Q: What does PBEsol give for tetragonal strontium titanate (I4/mcm) ((110) in-plane biaxial strain of +1.5%)?
A: The elastic strain energy is 6.027 meV/atom and the average in-plane normal stress (+ tensile, − compressive) is 5.429 GPa.

Q: What does HSE06 give for rhombohedral AlScYLaO6 (R3) (under uniaxial strain of -1% in the [11-20] direction)?
A: The calculated smallest direct gap is 6.118 eV.